{"formula": "Al_6 on F-terminated TiN(111), F filling every site of the next N layer", "case": "lowest total energy among the structures sampled, no cluster-surface reaction", "xc": "DFT-PBEsol", "remark": "the same calculation in r2SCAN+rVV10 missed its lab check; the intact adatom is only metastable; a larger cell may hold a lower, longer shape; rests on an intact structure that is metastable against reacting with the surface; an idealized termination", "energy to detach one atom as an isolated adatom [eV]": 1.86}
{"formula": "m-O2Zr", "case": "O(i)–Nb(Zr) center, charge -2, spin 1/2, about C1 symmetry, nucleus: Nb with 8 O at 2.04 to 2.39 Å, part of the defect and with the most spin", "xc": "DD-PBE0 on HSE06 geometries", "remark": "transition-metal guests' couplings missed their lab check; much of the isotropic part may be the PAW potential's error; the PAW potential put a test molecule's isotropic part far off; the orbital term is left out, and may be large", "isotropic ⁹³Nb hyperfine coupling a [MHz]": -234}